DFT results

| crystal | symmetry | case | method | remark | result |
|---|---|---|---|---|---|
| CGeSi2 | P3m1 | neutral point defect Ge(C) (site 2 of 2), 32-atom host supercell | PBEsol | - | average nearest-neighbor outward relaxation at the defect site 0.290 Å; maximum displacement of a host atom from its unrelaxed position 0.523 Å |
| AgMgTiTl(110) surface | F-43m | film thickness 12.0 Å | PBE | - | γ_surf 0.79 J/m2 |
| rutile MgF2 | P42/mnm | (001) surface, 7.6 Å film | r²SCAN | - | EA 1.35 eV |
| FH3Na4 | Pm-3m | - | PBEsol | - | hole effective mass (harmonic mean over directions) 1.415 m0; VRH shear modulus G 22.51 GPa; polycrystalline Young's modulus (Hill) 53.85 GPa; frequency of the highest optical mode at Γ in the computed cell 841.8 cm-1; energy relative to the composition-weighted average of NaF and NaH in their Fm-3m forms 6.951 meV atom⁻¹; VRH Poisson's ratio 0.196 |
| IrRu | R-3m | - | PET-OMAD-S (machine-learned potential) | - | volume 13.7 Å^3/atom |
| epsilon-Ag3Sn(100) surface | - | film thickness 4.9 Å | PBE | - | mean nearest-neighbour distance 2.985 Å; geometric slab thickness excluding atomic radii 2.580 Å; shortest interatomic distance 2.981 Å |
| CoFeNb8Si2 | P422 | - | MACE-MPA-0 (machine-learned potential) | - | VRH shear modulus G 86.85 GPa; polycrystalline Young's modulus (Hill) 227.7 GPa; frequency of the highest optical mode at Γ in the computed cell 363.1 cm-1; energy relative to the composition-weighted average of Nb4FeSi and Nb4CoSi in their P4/mcc forms 1.616 meV atom⁻¹; VRH Poisson's ratio 0.310; polycrystalline P-wave velocity 6.364 km/s |
| HfZrMn4 | P63mc | - | SevenNet-0 (machine-learned potential) | - | volume 14.3 Å^3/atom |
| P2Pd(100) surface | C2/c | film thickness 5.9 Å | r²SCAN | - | EA 4.90 eV |
| MgN2Zr(10-10) surface | R-3m | film thickness 4.7 Å | PBE | - | γ_surf 2.35 J/m2 |
| β-CSi | - | neutral point defect C(i), 54-site supercell, μ_C at the C-rich limit | LDA | - | energy of formation 6.97 eV |
| HfTiO4 | Pmc21 | (110) surface, 7.1 Å film | PBEsol | - | γ_surf 0.48 J/m2 |
| Al7Cu(110) surface | Pmmm | film thickness 11.4 Å | PBEsol | - | E_vac − E_F 4.14 eV |
| CHf2N | R-3m | point defect Zr(Hf) (next to 6 C), biaxial ε_∥ = -0.5% in (0001) ({111} in cubic indices), 25% Zr | LDA | - | density of states within about 0.4 eV of the Fermi energy 0.244 states/eV per atom |
| MgNi2O4 | I4_1/a | - | PBE | - | highest spin magnetic moment among all atomic sites 0.744 Bohr magnetons |
| BiSbSe3 | R3m | 2D slab, 2-layer-thick film | LDA | doubtful | EA 5.31 eV |
| NbWSe4 | P-3m1 | As substituting for Se (site 4 of 4), 1 in 24 | PBE+D3(BJ) | - | substitutional energy 1.65 eV |
| BiSb3Te6 | Pm | 2D slab, 1 ML | PBE+D3(BJ) | - | cleaving energy 0.46 J/m2 |
| Bi2S3Sb2Te3 | C2/m | 2D slab, 2-layer-thick film | optB88-vdW | - | ionization energy 5.59 eV |
| BaO6SrTiZr | F-43m | - | PBE | - | volume 13.7 Å^3/atom |
| Bi2Ca4O(100) surface | I4/mmm | film thickness 4.7 Å | r²SCAN | - | EA 2.48 eV |
| Al3CuTi | P3m1 | - | PET-OMat-S (machine-learned potential) | - | VRH shear modulus G 46.16 GPa; polycrystalline Young's modulus (Hill) 118.4 GPa; elastic tensor component C11 148.2 GPa; elastic tensor component C12 56.44 GPa; elastic tensor component C13 59.64 GPa; elastic tensor component C33 171.0 GPa |
| YScInN3 | P3m1 | Sr substituting for Y, 1 in 4 | PET-OMAD-S (machine-learned potential) | - | substitutional energy 3.27 eV |
| vacancy-ordered double perovskite Rb2SnCl6 | Fm-3m | neutral Cl-on-Sn antisite, 36-atom cell | revPBE | - | total spin magnetic moment of the cell 1 Bohr magnetons; highest spin magnetic moment among all atomic sites 0.290 Bohr magnetons |